monoclinic Cs₄H₂IBr [P2/m, No. 10] / r2SCAN+rVV10 / me* (DOS): 0.53 m₀ / CB effective density of states at 300 K: 9.8e+18 per cm³ / energy offset of the second conduction band from the first: 0.26 eV / effective mass of holes: 13 m₀ / valence-band density-of-states effective mass: 7.9 m₀ / Nv at 300 K: 5.6e+20 per cm³
trigonal LaScNi₂Ge₂ [P3̄m1, No. 164] / r2SCAN / interband contribution to ε2 at 0.5 eV: 27 / interband contribution to ε2 at 0.75 eV: 25 / interband contribution to ε2 at 1 eV: 19 / interband contribution to ε2 at 1.25 eV: 11 / interband contribution to ε2 at 1.5 eV: 14 / interband contribution to ε2 at 2 eV: 13
La4ZnSi [F-43m] / r2SCAN / magnetization: 0.081 T / spin polarization ratio at the Fermi level: -7 %
tetragonal Y₂ScPt₂ [P4/mbm, No. 127] / r2SCAN / ΔEf: -1.1 eV/atom
monoclinic La₄NSeS₂ [P2/m, No. 10] / r2SCAN / EFG Vzz (N): -0.32 ×10²¹ V/m² / asymmetry parameter η of the N EFG tensor: 0.72 / absolute value of eQV_zz/h at the nitrogen nucleus: 0.157 MHz / highest zero-field quadrupole resonance frequency of the N nuclei: 0.146 MHz / EFG Vzz (Se): -1.08 ×10²¹ V/m² / asymmetry parameter η of the Se EFG tensor: 0.71
triclinic Li₂VF₅·H₂O [P1̄, No. 2] / r2SCAN+U / cell volume per atom: 10 Å3/atom
tetragonal Zr(IO₃)₄ [P4/n, No. 85] / r2SCAN+rVV10 / nearest-neighbour I–O distance: 1.82 Å / nearest-neighbour Zr–O distance: 2.19 Å
Ag2CuAuF6 [P-1] / r2SCAN / ΔEf: -1.3 eV/atom